DFT results

1. FrTaF₆ [R3̄]: r2SCAN mean Bader charge on francium atoms 0.98 e, mean Bader charge on tantalum atoms 3.29 e, mean Bader charge on fluorine atoms -0.71 e
2. CsFe₂PdCl₈ [C2/m]: r2SCAN+U+rVV10 mean Bader charge on cesium atoms 0.90 e, mean Bader charge on iron atoms 1.58 e, mean Bader charge on palladium atoms 0.61 e, mean Bader charge on chlorine atoms -0.58 e
3. NiPdCuGa [F4̄3m]: r2SCAN mean Bader charge on nickel atoms -0.09 e, mean Bader charge on palladium atoms -0.55 e, mean Bader charge on copper atoms 0.13 e, mean Bader charge on gallium atoms 0.51 e
4. TaMnFe₄ [F4̄3m]: r2SCAN mean Bader charge on tantalum atoms 0.97 e, mean Bader charge on manganese atoms 0.40 e, mean Bader charge on iron atoms -0.34 e
5. La2CuHfS5 [Cmc21]: r2SCAN mean Bader charge on lanthanum atoms 1.85 e, mean Bader charge on copper atoms 0.45 e, mean Bader charge on hafnium atoms 2.06 e, mean Bader charge on sulfur atoms -1.24 e
6. MgAuGa₂ [Cmcm]: r2SCAN mean Bader charge on magnesium atoms 1.60 e, mean Bader charge on gold atoms -1.73 e, mean Bader charge on gallium atoms 0.06 e
7. Hf2Pt3 [I4/mmm]: r2SCAN mean Bader charge on hafnium atoms 1.90 e, mean Bader charge on platinum atoms -1.27 e
8. Na₃CuSb₃ [C2/m]: r2SCAN+rVV10 mean Bader charge on sodium atoms 0.82 e, mean Bader charge on copper atoms -0.14 e, mean Bader charge on antimony atoms -0.78 e
9. TiVWIr [F4̄3m]: r2SCAN mean Bader charge on titanium atoms 1.39 e, mean Bader charge on vanadium atoms 1.07 e, mean Bader charge on tungsten atoms -0.50 e, mean Bader charge on iridium atoms -1.96 e
10. Sc₆Ru₅Al₇ [P6₃/mcm]: r2SCAN mean Bader charge on scandium atoms 1.50 e, mean Bader charge on ruthenium atoms -3.39 e, mean Bader charge on aluminum atoms 1.13 e
11. GaP₃O₉ [Cc]: r2SCAN mean Bader charge on gallium atoms 2.18 e, mean Bader charge on phosphorus atoms 3.92 e, mean Bader charge on oxygen atoms -1.55 e
12. YMgCuIn [F4̄3m]: r2SCAN mean Bader charge on yttrium atoms 1.48 e, mean Bader charge on magnesium atoms 1.51 e, mean Bader charge on copper atoms -1.25 e, mean Bader charge on indium atoms -1.74 e
13. NiPd₂Zn₄ [I4/mmm]: r2SCAN mean Bader charge on nickel atoms -0.40 e, mean Bader charge on palladium atoms -0.48 e, mean Bader charge on zinc atoms 0.34 e
14. MgIn₂Sn₃ [Cmmm]: r2SCAN mean Bader charge on magnesium atoms 1.49 e, mean Bader charge on indium atoms 0.16 e, mean Bader charge on tin atoms -0.60 e
15. HfRuIrGa [F4̄3m]: r2SCAN mean Bader charge on hafnium atoms 1.74 e, mean Bader charge on ruthenium atoms -0.75 e, mean Bader charge on iridium atoms -1.48 e, mean Bader charge on gallium atoms 0.49 e
16. Ba₃Ag₂Zn₂P₄ [P3̄m1]: r2SCAN+rVV10 mean Bader charge on barium atoms 1.33 e, mean Bader charge on silver atoms -0.17 e, mean Bader charge on zinc atoms 0.61 e, mean Bader charge on phosphorus atoms -1.21 e